First-principles data

intermetallic WPt2 [#12] by DFT-r2SCAN -> lattice parameter a 4.837 Å, lattice constant b 8.306 Å, unit cell dimension c 2.776 Å, mass density 20.87 g/cc, mean NN distance 2.731 Å, mean bond length at the W site for 12-fold coordination 2.777 Å
Ag2HgBr2I2 [C2], Cu substituting for Ag (site 1 of 2), 1 in 10 by DFT-r2SCAN -> lattice parameter a 8.741 Å, lattice constant b 12.30 Å, unit cell dimension c 6.274 Å, average nearest-neighbor distance at the 4-coordinate dopant site 2.533 Å, change in average atomic volume -1.281 %
MgZr3C2 [P63/mmc] by DFT-r2SCAN -> lattice parameter a 3.344 Å, unit cell dimension c 21.31 Å
barium titanium oxide [#20], Sr_Ba (site 1 of 2), 1 in 6 by DFT-r2SCAN -> lattice parameter a 5.736 Å, lattice constant b 9.878 Å, unit cell dimension c 13.94 Å, average nearest-neighbor distance at the 12-coordinate dopant site 2.851 Å, change in average atomic volume -1.177 %
Zr3TaCr8 [Cm], Y substituting for Zr (next to 12 Cr, 3 Ta and 1 Zr), 1 in 9 by DFT-r2SCAN -> lattice parameter a 8.658 Å, lattice constant b 5.000 Å, unit cell dimension c 8.659 Å, average nearest-neighbor distance at the 16-coordinate dopant site 2.975 Å, change in average atomic volume 0.754 %
intermetallic La2Cu3Ga [#69] by DFT-r2SCAN -> lattice parameter a 7.967 Å, lattice constant b 8.634 Å, unit cell dimension c 15.09 Å
YNi4Sb2 (yttrium nickel antimonide) [#136] by DFT-r2SCAN -> lattice parameter a 7.496 Å, unit cell dimension c 4.009 Å, mass density 8.364 g/cc, mean NN distance 2.568 Å, minimum interatomic distance 2.480 Å
ordered ZnSe0.2Te0.8 [#119] by DFT-HSE06 -> lattice parameter a 4.290 Å, unit cell dimension c 30.20 Å, mass density 5.475 g/cc, mean NN distance 2.612 Å, minimum interatomic distance 2.526 Å